DFT results

Formula, Symmetry, System, Method, Remark, Result
ordered Ge1.5Si1.5N4, "Pm, #6", ε_biax = +0.75% in the (100) plane, GGA-PBEsol, -, electron effective mass m* 0.37 mₑ
SnSb2Se2Te2, -, sheet, LDA (VWN), doubtful: the gap is so narrow that the bands may be crossed or inverted, calculated energy gap 0.13 eV
rock-salt magnesia, -, +2% axial strain in the [111] direction, GGA-PBEsol, -, electron effective mass m* 0.34 mₑ
Te, C2/m, -, PET-OMat-S (machine-learned potential), doubtful: it includes the strain energy of another functional's geometry, energy relative to the Pm-3m phase 0.06 meV per atom